DFT results

[r2SCAN meta-GGA] Pd2PtAg (P4/mmm): crystal density = 13.81 g/cm³, electronic density of states at the Fermi level N(EF) = 1.015 per eV per atom
[r2SCAN meta-GGA] Mn2Ni2Zn (I4mm): magnetization M = 1.9 μB/atom